## 4H-SiC (P63mc) with Pb on 2.78% of the C sites (1.3×10²¹ cm⁻³), periodic array of neutral dopants, site beside 4 Si (hexagonal), at the undoped r2SCAN lattice, site symmetry 3m, no spin-orbit coupling
TASK on r²SCAN geometries results
remark: not checked against measurements; another form is close in energy, and other methods may prefer it
calculated mean energy of the third-lowest impurity band in the gap (above the valence band edge): 1.57 eV
calculated bottom of the third-lowest impurity band in the gap (above the valence band edge): 1.17 eV
calculated top of the third-lowest impurity band in the gap (above the valence band edge): 1.89 eV
filling of the third-lowest impurity band in the gap: 100 %
share on Pb of the third-lowest impurity band in the gap: 33 %
share on Pb's neighbors of the third-lowest impurity band in the gap: 21 %